Calculated properties

crystal & symmetry & case & functional & Seebeck coefficient at 600 K (doping 1e+18 per cm³) [μV/K] & Seebeck coefficient at 600 K (doping 1e+19 per cm³) [μV/K] & Seebeck coefficient at 600 K (doping 1e+20 per cm³) [μV/K] & Seebeck coefficient at 600 K (doping 1e+21 per cm³) [μV/K] \\
\hline
ordered Cd$_{0.5}$Zn$_{0.5}$SiAs$_2$ & #82 & electrons & HSE06 + SOC & -440 & -278 & -178 & -84 \\
Bi1 F1 O3 S1 & #11 & holes & HSE06 + SOC & 730 & 532 & 334 & 144 \\